Computed values

Rh2In2Sn (P-3m1), -1.5% biaxial strain in the (0001) plane; SevenNet-l3i5 (machine-learned potential) (remark: without LO-TO splitting); highest Γ-point phonon frequency: 157 cm-1
FeGaSi (F-43m), lattice fixed to that of FeGaGe; HSE06 (remark: doubtful: the cells may be in different spin or electronic states, so their differences needn't come from the stated change; without LO-TO splitting); highest Γ-point phonon frequency: 304 cm-1
VSi (P213); LAK; enthalpy of formation: -0.4 eV atom⁻¹
ordered Sc0.5Ga0.5N (Amm2); PBEsol; lowest q = 0 optical phonon frequency ν_opt (minus sign if imaginary): 65.98 cm-1
ordered VSe1.5Te0.5 (P-6m2); r²SCAN+D3(BJ); bulk modulus B0: 40 GPa
FrLi3S2 (P-3m1), ε_biax = +2% in the (10-10) plane; HSE06; theoretical energy band gap: 3.5 eV
AlO3Sr (Pm-3m), applied [110]–[001] shear of +4.5%; PBEsol (remark: without LO-TO splitting); highest Γ-point phonon frequency: 642 cm-1
AuZn3 (P63/mmc); HSE12s; theoretical energy band gap: 0.0 eV [experiment: AuZn3 (primitive cubic, Pm-3n): band gap = 0 eV (a metal, no gap)]
Tl3TeBr (C2/m); r²SCAN+rVV10 (remark: without LO-TO splitting); highest Γ-point phonon frequency: 109 cm-1
ordered Cd0.6Zn0.4Te (I-4m2); r²SCAN; enthalpy of formation: -0.6 eV atom⁻¹
Lu2MgO6Si (R-3); r²SCAN; atomic volume: 10 Å3/atom
AgInZr (P63/mmc); r²SCAN+SOC; enthalpy of formation: -0.2 eV atom⁻¹
Na2H2SSe (Pm); r²SCAN; enthalpy of formation: -0.8 eV atom⁻¹
Mg2N2Zr (P-3m1); r²SCAN; average DOS within approximately ±0.2 eV of the Fermi level: 0.230 states/eV per atom
ordered Rb0.5Li0.5I (Cmcm); r²SCAN; atomic volume: 40 Å3/atom
TaW2Mo (C2/m); r²SCAN; average DOS within approximately ±0.2 eV of the Fermi level: 0.344 states/eV per atom; mean Fermi speed: 7.787 10⁵ m/s; Drude plasma energy ħω_p averaged over directions: 6.620 eV; (ρλ)_avg over directions: 10.78 10⁻¹⁶ Ω m²
AsSb3Se3Te3 (Pm); rVV10; atomic volume: 30 Å3/atom
triclinic magnesium pyrovanadate; r²SCAN; longest center-to-vertex distance in the Mg coordination polyhedron: 2.267 Å
γ′-Ni3Al (Pm-3m); PBEsol+DMFT; largest local d moment surviving at long times in the paramagnet: 0.148 μ_B; largest instantaneous d-electron local moment: 0.999 μ_B; mass enhancement m*/m: 1.654
AuCu2La (R3m); revTPSS; average DOS within approximately ±0.2 eV of the Fermi level: 0.623 states/eV per atom; mean Fermi speed: 4.393 10⁵ m/s
GeZnZr2 (P4/mmm); LDA; theoretical energy band gap: 0.0 eV
NbS6Ta2 (Cm); optPBE-vdW; average DOS within approximately ±0.4 eV of the Fermi level: 0.673 states/eV per atom; largest normal-mode wavenumber at the simulation cell's Brillouin-zone center: 383.0 cm-1; formation energy referenced to the R3m phases of TaS2 and NbS2: -1.203 meV atom⁻¹
InGaZnO4 (R3m), +1% uniaxial strain along [0001]; HSE06; theoretical energy band gap: 3.0 eV [experiment: unstrained InGaZnO4 (R-3m): band gap = 3.5 eV (single crystal)]
Ga5Al3N6As2 (P3m1); PBEsol; average DOS within approximately ±0.4 eV of the Fermi level: 0.141 states/eV per atom